Rb3Ac2ScS6 [C2/m]; r2SCAN+rVV10; hole mass 4° off the a-axis 1.8 m_e; hole mass along the b-axis 2.2 m_e; valence-band hole effective mass at an angle of 4° to the reciprocal axis c* 5.8 m_e
GaCrF3 [P-1]; r2SCAN+U+rVV10; effective mass of electrons 0.58 m_e
CsKMnBr4 [P21/m]; r2SCAN+U+rVV10; spacing between the uppermost valence band and the next one of like spin 0.22 eV
orthorhombic Sc2W3O12; r2SCAN shifted to the HSE06 gap; lowest photon energy with direct absorption coefficient α_dir ≥ 1 μm⁻¹ 5.89 eV; theoretical absorption threshold measured from the band-gap energy 0.12 eV; lowest photon energy with direct absorption coefficient α_dir ≥ 10 μm⁻¹ 6.11 eV; 589 nm absorption coefficient due to k-conserving transitions 0.00 per μm; η_max of an ideal 0.5 μm thick solar cell (direct transitions only) 0.0 %
K2Te3 [Pnma]; r2SCAN+rVV10; formation enthalpy -0.9 eV per atom
Hf5TaN6 [C2/m]; r2SCAN; DOS at the Fermi level (SOC included) 0.31 per eV per atom; binding energy per atom relative to free atoms (SOC included) 7.26 eV per atom
NbOBr2 [C2]; r2SCAN+rVV10; modulus of rigidity 23.2 GPa; elastic modulus 56.3 GPa; Poisson's ratio (μ) 0.21; theoretical density 4.89 g cm⁻³; hydrostatic bulk modulus 24.1 GPa; universal anisotropy factor AU 3.5
C16H12Cl2O4 [P-1]; r2SCAN+rVV10; formation enthalpy -0.3 eV per atom
YRh2P2 [P4/nmm]; r2SCAN; atomic volume 16 A^3/atom
Ni3RhTe8 [C2/m]; r2SCAN+rVV10; n(Ni 3d) per atom summed over filled states 8.8; occupied Ni 3d band center relative to the Fermi level -2.55 eV; n(Rh 4d) per atom summed over filled states 8.3; occupied Rh 4d band center relative to the Fermi level -2.92 eV; n(Te 5s) per atom summed over filled states 1.9; occupied Te 5s band center relative to the Fermi level -11.76 eV
CaBiCr2O8 [F222]; r2SCAN+U; saturation magnetization 0.070 T; spin polarization P at the Fermi energy 100 %
C16H20Fe4MoN4O20 [I-42m]; r2SCAN+rVV10; zz component of the N electric-field-gradient tensor in its principal axis system -8.16 ×10²¹ V/m²; ηQ(N) 0.43; magnitude of e²qQ/h at the N site 4.03 MHz; position of the highest-frequency peak in the nitrogen NQR spectrum 3.46 MHz; zz component of the Fe electric-field-gradient tensor in its principal axis system 8.70 ×10²¹ V/m²; ηQ(Fe) 0.19